Computed values

## monoclinic La1 O12 Y7 in C2/c
HSE06 results
formation energy from the elements: -3.68 eV/atom

## SnVO4 in I41md
HSE06 results
formation energy from the elements: -2.09 eV/atom